Calculated properties

When tetragonal lanthanum orthoniobate (I4₁/a, tetragonal) (uniaxially strained by +1.5% along [001]) is calculated with r²SCAN+SOC, the energy relative to the unstrained cell is 1.275 meV/atom and the uniaxial stress, positive in tension is 1.913 GPa.